Compound, Space group, System, Functional, Remark, Formation energy with Fermi level in mid gap [eV]
Li2CN2, I4/mmm, "N vacancy, in the growth that favours it most", r²SCAN with HSE06 band edges, -, 0.87
Be₃ZnTe₄, P4̄3m, "aluminum-for-zinc substitution, at the chemical potential limit most favorable to the defect", r²SCAN with HSE06 band edges, -, 0.51
Cd₄Te₃Se, Pmm2, "vacant tellurium site, Wyckoff 1c, x = 0.5, y = 0, z = 0.26, in the chemical potential limit that most favors the defect", r²SCAN+rVV10 with HSE06 band edges, further charges may be stable, 1.49
chalcopyrite CuGaS2, I-42d, "Cu vacancy, in the growth that favours it most", r²SCAN with HSE06 band edges, -, -0.45
BiMgBaF, P4/nmm, "hydrogen interstitial, at the chemical potential limit most favorable to the defect", r²SCAN+rVV10 with HSE06 band edges, further charges may be stable, 1.47
Ga₂TeS₂, Cc, "tellurium on the gallium site, Wyckoff site 4a, (x, y, z) = (0, 0.07, 0), atomic chemical potentials minimizing the defect formation energy", r²SCAN+rVV10 with HSE06 band edges, -, 2.41
CdSbP, C2, "Sb vacancy, in the growth that favours it most", r²SCAN+rVV10 with HSE06 band edges, -, 1.23
CaAs2O6, P-31m, "N on O's site, in the growth that favours it most", r²SCAN with HSE06 band edges, -, 3.80